{"compound": "Cu2O(100) with 5.6 bridging OH per nm² (a model of copper's native oxide) versus amorphous SiO2 with 4.1 OH per nm²", "system": "initial uptake of bis(tert-butylimido)bis(dimethylamido)molybdenum with no inhibitor, precursor at 10 Pa", "method": "transition-state theory on HSE06-D3(BJ)//r²SCAN+rVV10 (no better than guessing on published processes)", "remark": "r2SCAN+rVV10 missed its lab check on sticking probabilities; first steps on ideal surfaces, not a film's selectivity; one patch of a glass that a learned potential made; the slab has a lower form; this approach missed its lab check on selectivity; uptake on SiO2 may be too high", "orders of magnitude in uptake-rate ratio, oxidized Cu over SiO2, at 150 °C": 0.0, "orders of magnitude in uptake-rate ratio, oxidized Cu over SiO2, at 250 °C": -0.3, "orders of magnitude in uptake-rate ratio, oxidized Cu over SiO2, at 350 °C": -1.6}